Simulation summary

Formula & Symmetry & Method & Result & expt. \\
\hline
rock-salt LiBr & Fm-3m & r2SCAN+rVV10 & density 3.58 g cm⁻³; energy relative to the most stable decomposition products -927 meV per atom; cohesive energy 3.29 eV per atom & density = 3.464 g/cm³ (NaCl structure), cohesive energy = 3.2258 eV per atom (298 K) \\
AuAsTeO6 & C2 & r²SCAN & E$_{f}$ -0.82 eV per atom & - \\